| Crystal | Space group | Method | Electron mass (along a) [m_e] | Electron mass (along b) [m_e] | Electron mass (along c) [m_e] |
|---|---|---|---|---|---|
| CaSi | P212121 | DFT-r2SCAN | 0.73 | 0.89 | 1.3 |